trigonal In2AlN2P [P3m1, trigonal] (+3.38% shear strain between [11-20] and [1-100]) was studied in HSE06, where its DOS within ~0.2 eV of E_F equals 0.055 states/eV per atom.